DFT results

Formula  Space group  System  Theory  Remark  Result
hydroxylated bixbyite Y2O3(111) slab carrying 3.1 bridge-bonded OH per nm²  -  band of the antisymmetric C-H stretch of CH3 bonded to Si (6 modes per cell) at the reacting site after the step O-H* + SiMe3(NMe2) → O-SiMe3* + HNMe2, 1.9 nm² cell  r2SCAN+rVV10  such values missed their lab check in r2SCAN+rVV10; the product may have lower forms  mean harmonic wavenumber weighted by IR intensity 3066 cm^-1; anharmonic vibrational frequency in the Morse approximation 2936 cm^-1; harmonic wavenumber ν̃ of the deuterated analogue (D instead of H) 2267 cm^-1
Hf0.5Zr0.5O2:(Sc,H) in the polar Pca2₁ phase, 3.12% cation-site Sc and 1.56% anion-site H  -  stress-free, one quasi-random Zr16Hf15ScO63H cell, uniform polarization reversal through the tetragonal structure  DFT-LDA  not checked against measurements  energy barrier for polarization reversal 54.5 meV per formula unit; energy offset of the reversed-polarization state from the starting state, without dopant migration 4.0 meV per formula unit; P_s along c (ΔP/2) 55.2 μC/cm²
antiparallel-stacked GaTe bilayer (GaSe structure) in AbbA/BaaB stacking  -  sites lettered from the bottom, anions in capitals  optB86b-vdW  not checked against measurements; sensitive to the choice of valence shells  vdW gap d_vdW (atomic plane to atomic plane) 3.456 angstrom
α-BeO  -  Re substitutional on Be (ReBe)  r2SCAN meta-GGA  -  nearest-neighbor Re-O distance (charge state +1) 1.92 angstrom; Re off-site displacement, q = +1 0.30 angstrom; nearest-neighbor Re-O distance (charge state 0) 1.97 angstrom; Re off-site displacement, q = 0 0.39 angstrom; nearest-neighbor Re-O distance (charge state -1) 2.05 angstrom; Re off-site displacement, q = -1 0.38 angstrom
Al(C2H5)Cl2/Ni2Al3(10-11) (Al-terminated)  -  -  rev-vdW-DF2  -  vibrational zero-point energy change accompanying adsorption 0.01 eV; q_ads (Bader) -1.24 e; change in work function due to adsorption of one adsorbate per 1.21 nm² 0.27 eV; highest harmonic wavenumber of the adsorbate 2982 cm^-1
bare Al(111) surface  -  C atom (bonded to 3 H and C; one of 4 alike) of intact adsorbed Hf(NEtMe)4, coverage 0.69 per nm²  r2SCAN on r2SCAN+rVV10 geometries  the hole is probably overscreened in this small cell; a charge-transfer final state, so the main line may lie higher  Bader charge on core-ionised C, counting the hole's positive charge -1.10 e; adsorbate's uptake of Bader electrons in response to core ionisation (overstates the charge transfer) 0.50
bare WC(0001), ending in W  -  ordered monolayer of the amine C18H39N (R-NH2 → RNH2*, R = octadecyl)  rev-vdW-DF2  this kind of calculation missed its lab check  optimal packing density among 3.9, 4.55 and 5.47 (lowest energy per molecule) 3.90 molecules/nm²
hexagonal vanadium mononitride  P-6m2  Ag substitutional on N, chemical potentials bounded by the elemental phases or spontaneous vacancy formation, competing compounds not considered  RPBE on r2SCAN geometries  not checked against measurements  dissolution energy of Ag from bulk Ag (V-rich) 9.05 eV; dissolution energy of Ag from bulk Ag (N-rich) 11.00 eV
amorphous Ga-Zn-O with Ga:Zn = 1:1  -  Zn atom (bonded to 4 O; 3.86 Å from the defect) at an O vacancy (charge 0; the missing O was bonded to 2 Ga and 1 Zn; nearest metals Ga at 1.5 Å, Ga at 1.6 Å, Zn at 2.3 Å, Zn at 3.3 Å and Ga at 3.6 Å)  LAK on r2SCAN geometries  such values missed their lab check; a learned potential made the glass  ⁶⁷Zn C_Q -19.5 MHz
the gas-phase dissociative electron attachment e⁻ + Mn(CF3)(CO)4 → Mn(CF3)(CO)3⁻ + CO  -  -  B2GP-PLYP-D3(BJ)//ωB97X-D3(BJ)  not checked against measurements; the double hybrid and the other functionals disagree; spin-contaminated  E_th (thermochemical, 0 K) 0.23 eV
gas-phase ligand exchange Co(EtCp)2 + AlH3 → CoH(EtCp) + AlH2(EtCp)  -  -  r2SCAN-D4//ωB97X-D3(BJ)  not checked against measurements  transition-state enthalpy at 298 K relative to the separated reactants, doublet path, step 2 of 2 -46.3 kJ mol⁻¹
Cd1 Te1  F-43m  in shear on (001) along [110], other stresses relaxed  r2SCAN meta-GGA  -  bond distance r_Cd–Te (bond with the largest elongation, shear strain 17.5%) 2.907 angstrom; bond distance r_Cd–Te (bond with the largest elongation, shear strain 21%) 2.930 angstrom; bond distance r_Cd–Te (bond with the largest elongation, shear strain 24.5%) 2.958 angstrom; bond distance r_Cd–Te (bond with the largest elongation, shear strain 28%) 2.993 angstrom; bond distance r_Cd–Te (bond with the largest elongation, shear strain 31.5%) 3.041 angstrom; bond distance r_Cd–Te (bond with the largest elongation, shear strain 33.7%) 3.089 angstrom
SiBrCl* → SiBr* + Cl* on Si-terminated ZrSi2(021) (c < a < b)  -  -  rev-vdW-DF2  this method missed its lab check; the saddle is mainly another motion than the bond's breaking  forward activation barrier from the adsorbed reactant 0.22 eV
Y-doped wurtzite ZnO with Y on 4.17% of cation sites and charge-compensating vacancies on 2.08% of cation sites  -  stress-free, one quasi-random Zn45Y2O48 cell, single domain  HSE06 hybrid DFT  not checked against measurements  elastic constant C11 197 GPa; elastic constant C12 112 GPa; elastic constant C13 97 GPa; elastic constant C33 205 GPa; elastic constant C44 42 GPa
P63mc 4H-SiC with 1.56% substitution of Si by Se (7.6×10²⁰ cm⁻³)  -  periodic array of neutral dopants, site beside 4 C (quasi-cubic), at the undoped r2SCAN lattice, site symmetry 3m, no spin-orbit coupling  HSE06 on r2SCAN geometries  not checked against measurements; another form is close in energy, and other methods may prefer it  electron–dopant scattering potential (rms matrix element × cell volume) for states 1.18 Å⁻¹ apart and 0.00 eV from the band edge 12 eV Å³
reaction AlH3(N(CH3)3)* → AlH2(N(CH3)3)* + H* on Al-terminated Al3Ta(110) precovered with 7.2 Cl per nm²  -  1.4 nm² cell  harmonic transition-state theory on rev-vdW-DF2  this method missed its lab check on clean surfaces' barriers; the surface itself rearranges; an adsorbed state may be short-lived; the layer has a lower arrangement that the search missed; may include a further rebuilding of the surface; may be too fast, as any rise to the separated fragments isn't counted  log10 k_fwd (s⁻¹) at 200 °C 12.0; log10 k_fwd (s⁻¹) at 300 °C 12.1; log10 k_fwd (s⁻¹) at 400 °C 12.2
amorphous multicomponent oxide with In, Ga and Zn cations in a mole ratio of 3:2:1  -  Ga atom (bonded to 4 O at 1.81 to 1.89 Å), defect-free, quenched sample 8  HSE06 on r2SCAN geometries  such values missed their lab check; a learned potential made the glass  ⁷¹Ga quadrupole coupling C_Q (eQV_zz/h) 15.0 MHz
baddeleyite (ZrO2)  -  Nb substitutional on Zr (NbZr), charge 0, spin 1/2, about C1 symmetry, nucleus: Zr with 7 O at 2.05 to 2.28 Å, 3.43 Å from the atom with the most spin  HSE06 hybrid DFT  not checked against measurements  quadrupole interaction constant eQV_zz/h for zirconium-91 -23.3 MHz; η_EFG 0.10
reaction C2H6* → 2 CH3* on Al/Cu-terminated θ-CuAl2(101)  -  -  RPBE//rev-vdW-DF2  not checked against measurements  energy of reaction with all species adsorbed separately 0.23 eV
β-Si3N4(0001) with 6.0 NH2 and 6.0 NH per nm²  -  etch step (*N)2(*NH)HfF + HCl(g) → (*N)2HfClF···*NH2 (HCl adding across the Hf-N back bond (to *NH); Hf in place of the reacting Si atom; the site also has a dative bond to *NH), 1.50 nm² cell  r2SCAN+rVV10  -  energy of the highest occupied state of the initial slab, referenced to vacuum -4.55 eV; LUMO level of the slab before the etch step (E_vac = 0) -0.71 eV; E_HOMO of the reacted slab (E_vac = 0, any gas product removed) -5.03 eV; position of the slab's lowest empty electronic level after the step and loss of any gaseous product (vacuum level set to zero) -1.02 eV
monoclinic Ga2O3  -  Ir substitutional on Ga (IrGa), charge 0, on the Ga site with 6 O at 1.94 to 2.07 Å  r2SCAN meta-GGA  such values missed their lab check  initial-state O 1s core-level binding-energy shift relative to the perfect crystal (single atom 2.0 Å from the defect center, lower value of the 2 inequivalent sites at that distance) 0.01 eV; initial-state O 1s core-level binding energy shift relative to the pristine crystal for an atom 2.0 Å from the defect center (higher value of 2 inequivalent site types at that distance) 0.38 eV; initial-state O 1s core-level binding energy shift relative to the pristine crystal, averaged over 2 atoms at 2.1 Å from the defect center (lower value of 2 inequivalent site types at that distance) 0.19 eV; O 1s BE(defective) − BE(pristine), initial state only, 2-atom mean for the higher-valued of 2 kinds of site at 2.1 Å from the defect centre 0.39 eV; initial-state O 1s core-level shift ΔE_B with respect to the perfect crystal for the atom at 3.4 Å from the defect centre 0.10 eV
wurtzite GaN  -  Mn–Ge complex (MnGa–GeGa), charge +1, spin 2, about C1 symmetry, nucleus: Ge with 4 N at 1.85 to 1.89 Å, part of the defect, 3.24 Å from the atom with the most spin  DD-PBE0 on HSE06 geometries  -  ⁷³Ge quadrupolar coupling constant 9.69 MHz; atomic spin population (Voronoi partitioning) 0.010 electrons
amorphous Si44O66 (SiOₓ, x = 1.5)  -  one Ar atom, at one cell's lowest site, centred 3.01 Å from the nearest atom of the undisturbed glass, closest contact Ar to O 3.06 Å  rev-vdW-DF2 on r2SCAN+rVV10 geometries  not checked against measurements; the glass is a bond-switching model  dissolution energy (referenced to the free gas, negative if favorable) -0.19 eV
SiC  F-43m  under a constant hydrostatic pressure of 4 GPa, in tension along [100], other stresses relaxed, stress and strain counted from the hydrostatic state  r2SCAN meta-GGA  -  [010] lateral strain at a longitudinal tensile strain of 30% -2.1 %; [010] lateral strain at a longitudinal tensile strain of 32.5% -1.9 %; [010] lateral strain at a longitudinal tensile strain of 35% -2.0 %; [010] lateral strain at a longitudinal tensile strain of 37.5% -2.1 %; [010] lateral strain at a longitudinal tensile strain of 40% -2.6 %